{"formula": "gas-phase dissociative electron attachment e⁻ + SnMe2F2 → SnMeF2⁻ + CH3", "xc": "ωB97M-V//ωB97X-D3(BJ)", "remark": "not checked against measurements", "thermodynamic threshold energy at 0 K [eV]": 0.08}